First-principles data

alpha-CaAlF5 [C2/c] (at 300 K) was studied in r2SCAN, where its 3rd-order/2nd-order force ratio in percent for thermal displacements with classical statistics equals 16, its four-phonon share of heat-carrying phonon scattering in per cent equals 24 and its tunnelling contribution as a percentage of thermal conductivity equals 13.
Within r2SCAN+rVV10, Bi$_4$VTe$_7$ [P-3m1, trigonal] (T = 300 K) is found to have a 3rd-order/2nd-order force ratio in percent for thermal displacements with classical statistics of 21, a four-phonon share of heat-carrying phonon scattering in per cent of 8 and a tunnelling contribution as a percentage of thermal conductivity of 7.
Ca$_2$NH [Fd-3m, cubic] (T = 300 K) was studied in r2SCAN, where its 3rd-order/2nd-order force ratio in percent for thermal displacements with classical statistics equals 15, its four-phonon share of heat-carrying phonon scattering in per cent equals 4 and its tunnelling contribution as a percentage of thermal conductivity equals 4.
PdF$_2$ [Pa-3, cubic] (T = 300 K) was studied in r2SCAN, where its 3rd-order/2nd-order force ratio in percent for thermal displacements with classical statistics equals 23, its four-phonon share of heat-carrying phonon scattering in per cent equals 11 and its tunnelling contribution as a percentage of thermal conductivity equals 2.